DFT results

Q: What does DFT-r2SCAN give for Mo6IrRh in No. 200?
A: The DOS within ~0.2 eV of EF is 1.194 states/eV per atom.